Calculations on Ni<sub>4</sub>Pd<sub>4</sub>Fe [C2/m] (+2% biaxial strain in the (100) plane) with r²SCAN yield a volume per atom of 13.1 Å³ per atom.

Calculations on AlIrTiSr [F-43m] with HSE yield a volume per atom of 18.0 Å³ per atom.